Computed values

Formula & Symmetry & Case & measured & Functional & Remark & Calculated VBM–CBM gap [eV] \\
\hline
trigonal AlB$_{2}$N$_{3}$ & P3m1 & -1% isotropic strain within the (11-20) plane & - & PBE0 & - & 5.1 \\
LaScPt2Ga2 & P-3m1 & - & - & GGA-PBEsol & - & 0.0 \\
orthorhombic ordered InP$_{0.2}$As$_{0.2}$Sb$_{0.6}$ & Imm2 & pressurized to 1 GPa & - & PBEsol+D3 & - & 0.0 \\
cubic CuCa$_{2}$Si & Fm-3m & - & - & TM & - & 0.0 \\
orthorhombic ordered Sc$_{0.25}$Ga$_{0.25}$Al$_{0.5}$N & Pmm2 & - & - & HSE & - & 3.8 \\
orthorhombic Zn$_{3}$PbSSe$_{3}$ & Pmm2 & keeping the PbCd$_{3}$SSe$_{3}$ lattice & - & HSE & - & 1.4 \\
monoclinic ordered In$_{0.5}$Al$_{0.5}$P$_{0.5}$Sb$_{0.5}$ & Pm & - & - & rev-vdW-DF2 & doubtful: the gap is so narrow that the bands may be crossed or inverted & 0.1 \\
monoclinic ordered BCl$_{1.5}$I$_{1.5}$ & Pm & - & - & GW (G0W0@HSE06) & - & 6.1 \\
hexagonal AlAg$_{6}$Zn & P-6m2 & - & - & HSE & - & 0.0 \\
triclinic SnCuF$_{6}$ & P-1 & uniaxially strained by -3% along [010] & - & MN15 & - & 6.7 \\
tetragonal CdBeSe$_{2}$ & I-42d & - & - & RS-DDH & - & 2.9 \\
orthorhombic NiFe$_{2}$Si & Imm2 & - & - & vdW-DF2 & - & 0.0 \\
monoclinic SnH$_{4}$ & C2/c & pressurized to 3 GPa & - & r²SCAN+D3(BJ) & - & 4.1 \\
orthorhombic ordered In$_{0.8}$Ga$_{0.2}$P$_{0.2}$As$_{0.8}$ & Imm2 & uniaxially strained by -1.6% along [010] & - & HISS & - & 1.1 \\
tetragonal NiCaBN & P4/nmm & - & - & r²SCAN & - & 0.0 \\
tetragonal Al$_{2}$Sr$_{3}$O$_{6}$ & I4/mmm & - & Al2Sr3O6 (Pa-3): band gap = 6.3 eV & TM & - & 1.9 \\
monoclinic Cd$_{3}$BeSeTe$_{3}$ & Cm & - & - & HSE & - & 1.6 \\
trigonal SiC & P3m1 & uniaxially strained by +3% along [11-20] & unstrained SiC (phase not stated): band gap = 2.99 eV (indirect) & HISS & - & 2.8 \\
monoclinic ordered Rb$_{0.5}$K$_{0.5}$O & C2/c & - & - & B1WC & - & 3.6 \\
rhombohedral ordered In$_{0.2}$Al$_{0.8}$P$_{0.8}$As$_{0.2}$ & R3m & - & - & HISS & - & 2.2 \\
monoclinic Cs$_{3}$Fr$_{2}$HBr$_{4}$ & Cm & - & - & HSE & - & 3.8 \\
tetragonal CuAg$_{2}$SbSe$_{4}$ & I-4 & - & - & HSE & - & 0.5 \\
tetragonal AlAuS$_{2}$ & I-42d & - & - & HSE & - & 1.9 \\
hexagonal BeLiSb & P6$_{3}$mc & - & - & r²SCAN & - & 1.1 \\